Calculated properties

Crystal	Symmetry	Case	Functional	Computed optical absorption edge minus bandgap [eV]	n at 589 nm	Birefringence at a wavelength of 589 nm
InGd3O6	Ia-3	gap: HSE06, wavelength: 589, thickness: 500	an independent-particle absorption spectrum (r2SCAN, shifted to HSE06's gap)	0.11	2.01	0.000